First-principles data

[HSE] wurtzite ZnO in P63mc, In on Zn's site next to Li on Zn's site, in its lowest form at each charge (remark: not checked against measurements): relaxation volume in charge state 0 = 3.4 Å³, strain derivative of the formation energy in charge state 0 under tensile biaxial strain in the (001) plane = -59 meV/%, strain derivative of the defect formation energy for uniaxial stress along [100] (tensile strain positive), charge state 0, minimum over defect orientations = -18 meV/%, dE_f/dε for uniaxial stress ∥ [100] (ε > 0 in tension, q = 0, max. over orientations) = -15 meV/%
[r²SCAN] ZrO2 in the polar orthorhombic Pca2_1 structure with S substituted on 6.25% of the anion sites, Zr32O60S4 cell relaxed to zero stress, spatially uniform P reversal passing through the tetragonal configuration (remark: the same calculation in r2SCAN+rVV10 missed its lab check; the tetragonal structure is distorted; real films switch at far lower fields): forward intrinsic coercive field (maximum-slope estimate from the switching path) = 18.6 MV/cm, theoretical intrinsic coercivity from the steepest slope of the polarization-reversal path, backward = 17.7 MV/cm
[DD-PBE0 on HSE06 geometries] cubic In2O3, complex formed by a Zn-for-In substitution and a Zn-for-In substitution, charge -1, spin 1/2, on the In site with 6 O at a mean 2.18 Å and the In site with 6 O at a mean 2.19 Å, about C1 symmetry, nucleus: O with 3 In at 2.15 to 2.21 Å and 1 Zn at 2.25 Å, 2.53 Å from the atom with the most spin (remark: this charge is never the stable one): Fermi contact hyperfine coupling a_iso of ¹⁷O = -31.0 MHz, ¹⁷O anisotropic HFCC A_aniso (A∥ = A_iso + 2A_aniso) = -30.9 MHz, CQ(¹⁷O) = -3.07 MHz, atomic spin population (Voronoi partitioning) = 0.186 electrons
[ωB97M-V//r2SCAN+rVV10] EtSH adsorbed on β-Si3N4(10-10) with 4.5 NH2 and 4.5 NH per nm², coverage 0.76 per nm², intact (remark: not checked against measurements): binding energy to the surface (negative if bound) = -0.61 eV
[optB88-vdW//rev-vdW-DF2] reaction Hf(CH3NCH2)(N(CH3)2)2(Cp)* → Hf(N(CH3)2)2(Cp)* + CH3NCH2* on Hf/N-terminated HfN(100) (remark: the same calculation in rev-vdW-DF2 missed its lab check; only an estimate, as no saddle converged): energy barrier for the surface reaction from the adsorbed initial state = 0.89 eV
[PBEsol ΔSCF on r2SCAN+rVV10 geometries] amorphous HfO2 surface with OH at an areal density of 6.7 nm⁻², Hf atom (in C6H17HfN2O; bonded to O and 2 N, and to 3 O of the surface) of the adsorbed product of the step O-Hf(NEtMe)3* + H2O → O-Hf(NEtMe)2(OH)* + HNEtMe (earlier: Hf(NEtMe)4 binds at O-H and loses NEtMe as HNEtMe), coverage 0.84 × 10¹⁴ cm⁻² (remark: its lab check passed, but had no case like this; one small patch, and a learned potential made the glass; its calibration, in a metal, may not carry over; the product may have lower forms; less sure for a transition metal in a compound): Hf 4f7/2 binding energy (referenced to the vacuum level of the adsorbate-free surface, calibrated to one measured line) = 19.58 eV
[LAK on r2SCAN geometries] Zn2SnO4 (P4122) with Zr at 3.1×10²¹ cm⁻³ on 12.5% of Zn sites, ordered neutral dopants, site CN = 4 (O neighbors), undoped-host lattice (r2SCAN), site sym. 1, w/o SOC (remark: not checked against measurements; the host is distorted throughout the cell; another form is close in energy, and other methods may prefer it): dopant-induced energy shift of the lowest-lying state split from the valence-band edge = -0.213 eV, VBM spectral weight (lowest split component) = 16 %, shift caused by doping in the second lowest of the levels split from the top of the valence band = -0.042 eV, spectral weight carried by the second-lowest component of the split valence band maximum = 23 %, change on doping of the energy of the third-lowest level split off the valence band edge = 0.036 eV, spectral weight of the third-lowest component of the split valence band edge = 26 %
[HSE06 on r2SCAN+rVV10 geometries] Pca2_1 Hf0.5Zr0.5O2 (001) slab in vacuum (8 cation layers), alternately stacked Hf and Zr planes, polar direction parallel to c, bare faces designated by the polarization of the bulk-truncated slab (remark: not checked against measurements; the film left that phase as it relaxed, and what it became depends on the search): slab energy in excess of the bulk crystal divided by the total area of both surfaces = 1.268 J/m2, excess energy over the monoclinic bulk crystal (space group P21/c) = 328.8 meV per cation, vacuum level on the side the polarization points toward minus that on the opposite side = 0.00 eV
[r2SCAN on HSE06 geometries] sapphire (Al2O3), complex formed by a Ca-for-Al substitution and H in an interstitial position, charge +2, spin 1, about C1 symmetry, nucleus: Al with 6 O at 1.80 to 2.19 Å, 2.19 Å from the atom with the most spin (remark: the isotropic part lacks core polarization): a_iso(²⁷Al) = -9.01 MHz, axial part b of the aluminum-27 hyperfine interaction (A∥ = A_iso + 2b) = 0.15 MHz
[r²SCAN] TiC in Fm-3m, P trapped at a vacancy of Ti, P next to 4 C, host C displaced off the lattice sites: minimum P-C distance = 1.76 Å, d(P–V_Ti) with the vacancy at the nearest ideal Ti site = 0.68 Å, distance from P to the nearest C vacancy = 2.6 Å
[transition-state theory on RPBE with PBEsol's prefactor] B adatom on Ru(10-10) (remark: the same calculation in r2SCAN+rVV10 missed its lab check on barriers; the slab's magnetism may be an artefact): hopping rate per path in the easiest direction at 25 °C = 0.93 s⁻¹, hopping rate per path in the easiest direction at 100 °C = 380 s⁻¹, hopping rate per path in the easiest direction at 250 °C = 350000 s⁻¹, hopping rate per path in the easiest direction at 400 °C = 1.6e+07 s⁻¹
[r2SCAN on HSE06 geometries] α-GaN, complex formed by a Mn-for-Ga substitution and a N vacancy, charge +2, spin 3/2, about Cs symmetry, nucleus: Mn with 3 N at 1.90 to 1.91 Å, part of the defect and with the most spin (remark: transition-metal guests' couplings missed their lab check; may be spin-contaminated; the orbital term is left out, and may be large): ⁵⁵Mn isotropic hyperfine coupling constant = 35.6 MHz, ⁵⁵Mn anisotropic hyperfine coupling b (A∥ = a + 2b) = -17.6 MHz
[r²SCAN] near-interface O vacancy with 2 N substituted for 2 O beside it, for amorphous HfO2 on amorphous In2O3, 1.0 Å into the a-HfO2 from interface 1 (remark: one site in one model; one charge is only metastable; the defect moves or rebonds away from this site; includes a wider rearrangement of the stack; the same calculation in HSE06 missed its lab check): +1/0 CTL referenced to the VBM of amorphous In2O3 = 1.55 eV
[HSE] diamond cubic Si in Fd-3m, Au on Si's site next to interstitial Fe, charge +1, spin 1, about Cs symmetry, nucleus: Si with 4 Si at 2.34 to 2.40 Å and 1 Fe at 2.57 Å, 2.57 Å from the atom with the most spin (remark: may be spin-contaminated): atomic spin population (Voronoi partitioning) = 0.013 electrons, s contribution to the site's PAW-sphere spin magnetisation = 0.003 electrons, p-orbital spin population in the atom's PAW sphere = 0.015 electrons, d-projected spin magnetization within the atom's PAW sphere = -0.006 electrons
[DD-PBE0 on HSE06 geometries] monoclinic ZrO2, Tc-for-Zr substitution, charge +2, spin 1/2, about C1 symmetry, nucleus: Zr with 7 O at 2.04 to 2.27 Å, 3.44 Å from the atom with the most spin (remark: hardly checked against measurements for such a metal; the isotropic part lacks core polarization): Zr-91 spin-dipolar hyperfine constant A_dip (A∥ = A_iso + 2A_dip) = -1.88 MHz
[HSE] near-interface Si vacancy in SiO2/Si(111), d = 8.0 Å into Si from interface 1, 4 bonded Si neighbours (remark: one site in one model): total spin magnetisation in charge state +1 = 1 Bohr magnetons, d(Si–Si), shortest across the vacancy in the +1 charge state = 2.92 Å, largest atomic Hirshfeld spin population, on Si, charge state +1 = 0.45 Bohr magnetons
[PBEsol with a finer k-mesh on r2SCAN+rVV10 geometries] (001)-oriented monoclinic P21/c ZrO2 between two O-ended IrO2(100) electrodes, short-circuited, 8 cation planes thick, clamped to the polar phase's lattice, twofold axis a along the polar phase's long axis, rutile IrO2 strained to fit the film, single domain (remark: not checked against measurements; an electrode reconstructed; an electrode reconstructed in the reference capacitor; an interface reacted in the reference capacitor; the film didn't stay polar in the reference capacitor): energy relative to the same capacitor with a film that started polar = 29 meV per formula unit
[r2SCAN+rVV10] hydroxylated α-cristobalite SiO2(101) (4.9 OH/nm², single silanols), etch step (*NH)Si(CH3)3 + HF(g) → *NH2 + SiF(CH3)3(g) (HF breaking the last Si-N back bond), lateral cell size: 1.63 nm² (remark: not checked against measurements): net energy change from isolated reactants to isolated products = -0.73 eV, final-state energy relative to the separated reactants (products still adsorbed) = -1.25 eV, desorption energy E_des of the volatile product = 0.52 eV
[optB88-vdW//rev-vdW-DF2] SiCl adsorbed on the Si-terminated NiSi2(111) surface precovered with 15.6 Si atoms/nm², periodic surface cell of 1.15 square nanometres (remark: the same calculation in rev-vdW-DF2 missed its lab check on clean surfaces; the surface itself rearranges): formation energy w.r.t. SiH4(g) + HCl(g) + H2(g) = -0.76 eV, adsorption energy difference from the bare surface (positive if weaker) = 0.09 eV
[r2SCAN+rVV10] layered hexagonal AlN alloyed with Zn and Ge (8.33% and 8.33% of the cation sublattice, respectively), flat layers imposed, fully relaxed, single Al40Zn4Ge4N48 SQS: effective number of nearest neighbors of N = 4.5, average bond length lav of N = 1.947 Å
[r2SCAN+rVV10] clean AlN(10-10) surface, F atom (bonded to Al of the surface) of reacted F2 (split into 2 × F (on Al)), coverage 1.08 × 10¹⁴ cm⁻² (remark: other products may be lower): adsorbate–surface F–Al bond length = 1.67 Å, vertical position with respect to the top non-H surface atom prior to adsorption = 1.6 Å
[r2SCAN+rVV10] initially bare Mo(100), after adsorbing 1.3 Br per nm², reaction 1/2 Br2(g) → Br(surface), 0.79 nm² cell (remark: this method missed its lab check; a rebuilt layer, which a real surface needn't reach; r2SCAN+rVV10's magnetism here may be an artefact): mean reaction energy between zero coverage and this coverage = -3.26 eV
[r2SCAN on HSE06 geometries] β-Ga2O3, complex formed by an Al-for-Ga substitution and a Fe-for-Ga substitution, charge +1, spin 2, on the Ga site with 6 O at a mean 2.00 Å and the Ga site with 6 O at a mean 2.00 Å, about C1 symmetry, nucleus: O with 2 Ga at 1.84 to 1.94 Å and 1 Fe at 1.97 Å, 1.97 Å from the atom with the most spin (remark: the ground state is unsure; in a test radical the isotropic part was over 25% off the all-electron value): Fermi contact hyperfine coupling a_iso of ¹⁷O = -23.4 MHz, ¹⁷O anisotropic HFCC A_aniso (A∥ = A_iso + 2A_aniso) = -4.04 MHz
[optB86b-vdW] parallel WSi2N4 bilayer sliding from AbBcBbA BcCaCcB to AbBcBbA CaAbAaC stacking, under +4% biaxial strain, stacking listed bottom to top, anions in uppercase (remark: the same calculation in r2SCAN+rVV10 missed its lab check): Frenkel–Kontorova width of a shear-type domain wall = 6.20 nm